Computed values

Crystal  Symmetry  System  Theory  Remark  Result
Ta2Al  P6_3/mmc  -  LDA  -  density of states within about 0.2 eV of the Fermi energy 0.652 states/eV per atom
CdLa3O  Pm-3m  -  AM05  doubtful  density of states within about 0.2 eV of the Fermi energy 0.658 states/eV per atom
VIrO4  Cmmm  -  AM05  -  density of states within about 0.2 eV of the Fermi energy 0.606 states/eV per atom; spin polarisation in the vicinity of the Fermi level 49.43 %; largest single-site spin moment (m_max) 0.730 μB
La2PtTe  R-3m  -  LDA  -  density of states within about 0.2 eV of the Fermi energy 0.551 states/eV per atom; average band velocity magnitude at EF 3.072 10⁵ m/s
AgAl7  Fm-3m  -  HSE06  -  density of states within about 0.2 eV of the Fermi energy 0.288 states/eV per atom
Au5Tl  Cmmm  -  PBEsol  -  density of states within about 0.2 eV of the Fermi energy 0.303 states/eV per atom; polycrystalline shear modulus in the Voigt-Reuss-Hill approximation 15.21 GPa; Young's modulus (Voigt–Reuss–Hill average) 44.00 GPa; Poisson's ratio νH in the Hill approximation 0.446; longitudinal wave velocity of the polycrystalline aggregate 2.934 km/s; shear sound speed (polycrystalline) 0.915 km/s
MoCoAl5  P4/mmm  -  PBEsol  -  density of states within about 0.2 eV of the Fermi energy 0.589 states/eV per atom; spin polarisation in the vicinity of the Fermi level -5.99 %; polycrystalline shear modulus in the Voigt-Reuss-Hill approximation 72.22 GPa; Young's modulus (Voigt–Reuss–Hill average) 184.6 GPa; C11 219.7 GPa; C12 88.44 GPa
hcp Cd  P63/mmc  at 6 GPa  LDA  doubtful: the k-mesh, or the interpolation on it, may be too coarse  density of states within about 0.2 eV of the Fermi energy 0.309 states/eV per atom; average band velocity magnitude at EF 11.40 10⁵ m/s; directionally averaged bare plasma frequency 8.570 eV; basal-plane Drude plasma energy ħω_p 7.721 eV; intraband plasma energy for polarisation parallel to the c axis 10.06 eV; orientation-averaged ρλ product 9.454 10⁻¹⁶ Ω m²
Fe5Ir  C2/m  -  PBEsol+SOC  -  density of states within about 0.2 eV of the Fermi energy 0.866 states/eV per atom; largest single-site spin moment (m_max) 2.483 μB; maximum absolute m_orb over all atomic sites 0.092 μB
FeCoNi2  P4/mmm  -  LDA  -  density of states within about 0.2 eV of the Fermi energy 0.842 states/eV per atom; average band velocity magnitude at EF 3.040 10⁵ m/s; spin polarisation in the vicinity of the Fermi level -38.27 %; largest single-site spin moment (m_max) 2.510 μB
rock-salt CdSe  -  external pressure of 0.5 GPa  SCAN  doubtful: the average over energy may be far from the value at the Fermi level itself, and can even change the other way  density of states within about 0.2 eV of the Fermi energy 0.210 states/eV per atom; average band velocity magnitude at EF 3.358 10⁵ m/s
Hf2SiGe  Amm2  in the Ti2SiGe lattice  LAK  -  density of states within about 0.2 eV of the Fermi energy 0.213 states/eV per atom
WHfS4  P-6m2  on the lattice of WMoS4  LDA  -  density of states within about 0.2 eV of the Fermi energy 0.166 states/eV per atom
CaRuAl2  P4/mmm  -  optB88-vdW  -  density of states within about 0.2 eV of the Fermi energy 0.360 states/eV per atom; average band velocity magnitude at EF 4.573 10⁵ m/s
BaAgSi  P63/mmc  on the lattice of BaCuSi  AM05  -  density of states within about 0.2 eV of the Fermi energy 0.589 states/eV per atom
BaVN3  Cmcm  external pressure of 16 GPa  r2SCAN+SOC  -  density of states within about 0.2 eV of the Fermi energy 0.165 states/eV per atom